Simulation summary

r2SCAN+rVV10+SOC predicts that In substituting for Mg in MgLaCuGa in F-43m (1 in 8) has a substitution energy E_sub of -0.27 eV.

HISS predicts that the (11-20) surface of CdAlSbS in R3m (8.5 Å film) has an electron affinity (EA) of 3.54 eV.

r2SCAN+D3(BJ) gives a substitutional Br impurity at the Se site in Po2Bi2Se in R-3m (sublattice concentration 1/7) a lattice parameter a of 4.404 Å, a c-axis length of 30.80 Å, a mean distance between the dopant and its 6 nearest neighbours of 3.259 Å and a volume change per atom of 0.588 %.

r2SCAN predicts that Ca2Hf3O8 in C2/m (remark: doubtful: two programs disagree under PBEsol) has a reciprocal of the direction-averaged inverse hole effective mass of 2.017 mₑ.